First-principles data

CsK2Sc(PO4)2 (P-3m1) was studied in DFT (r2SCAN), where its ρ equals 3.59 g cm⁻³, its energy above the convex hull of competing phases equals -12 meV atom⁻¹ and its E_coh per atom equals 5.35 eV atom⁻¹.
Within DFT (PBE), Ni12LaB6 (R-3m) is found to have a ρ of 7.66 g cm⁻³, an energy above the convex hull of competing phases of -60 meV atom⁻¹, an E_coh per atom of 5.60 eV atom⁻¹ and a DOS(EF) of 0.54 per eV per atom.
Within r²SCAN+rVV10, CuNaS (P4/nmm) is found to have a ρ of 4.03 g cm⁻³, an energy above the convex hull of competing phases of 41 meV atom⁻¹ and an E_coh per atom of 3.54 eV atom⁻¹.
Within DFT (PBE), Au2Ca2O5 (P42/m) is found to have a ρ of 7.11 g cm⁻³, an energy above the convex hull of competing phases of 67 meV atom⁻¹ and an E_coh per atom of 4.27 eV atom⁻¹.
RhNiCr (Amm2) was studied in DFT (r2SCAN), where its ρ equals 9.51 g cm⁻³, its energy above the convex hull of competing phases equals 41 meV atom⁻¹, its E_coh per atom equals 4.59 eV atom⁻¹ and its DOS(EF) equals 0.86 per eV per atom.
Within DFT (r2SCAN), Al5Co3Gd4 (R-3m) is found to have a ρ of 6.97 g cm⁻³, an energy above the convex hull of competing phases of 94 meV atom⁻¹, an E_coh per atom of 4.37 eV atom⁻¹ and a DOS(EF) of 0.47 per eV per atom.
Within DFT (r2SCAN), LiNi4O5 (I4/m) is found to have a ρ of 6.13 g cm⁻³, an energy above the convex hull of competing phases of 29 meV atom⁻¹, an E_coh per atom of 4.74 eV atom⁻¹ and a DOS(EF) of 0.29 per eV per atom.
Within DFT (PBE), Al8Rh4Zr (I4/mmm) is found to have a ρ of 5.94 g cm⁻³, an E_coh per atom of 5.12 eV atom⁻¹ and a DOS(EF) of 0.32 per eV per atom.